## CoV (space group Pm3̄m)
r²SCAN results
mass density: 7.57 g/cm3
energy relative to competing phases: -48 meV per atom
cohesive energy E_c: 4.85 eV per atom
D(E_F): 0.43 per eV per atom

## Ti₅N₆ (space group C2/m)
r²SCAN results
magnetic moment per atom: 0.0 μB/atom

## Be2PoTe (space group R3m), temperature: 300
r2SCAN+rVV10 results
lattice thermal conductivity along the most conductive direction at 300 K (BTE, r2SCAN): 48.94 W/m·K
isotope-pure κ_ph at T = 300 K, averaged over directions (BTE, r2SCAN): 54.04 W/m·K
4-phonon to total scattering rate ratio for heat-carrying modes (phonon BTE, r2SCAN, 300 K): 9.6 %
MFP below which phonons contribute 50% of κ_lat at 300 K (r²SCAN, BTE): 138.5 nm
lattice thermal conductivity along the a axis at 300 K from the Boltzmann transport equation with r2SCAN: 48.94 W/m·K
lattice contribution to the thermal conductivity along b at 300 K (Boltzmann transport, r2SCAN meta-GGA): 48.94 W/m·K

## TaAl₂NaN₄ (space group R3̄m)
HSE06 results
calculated E_g: 1.9 eV